r2SCAN+rVV10 run on trigonal TlGeAsO6 (space group P312) finished: ΔE_f = -1.44 eV atom⁻¹
r2SCAN+rVV10 run on rhombohedral AcCsO2 (space group R-3m) finished: ΔE_f = -2.80 eV atom⁻¹
r2SCAN+U run on TiO(SO4) (space group P4/n) finished: ΔE_f = -2.23 eV atom⁻¹; vs expt.: TiO(SO4) (phase not stated): formation enthalpy = -1637 kJ/mol (298 K)
r2SCAN meta-GGA run on hexagonal AcTeF (space group P6_3/mmc) finished: ΔE_f = -3.15 eV atom⁻¹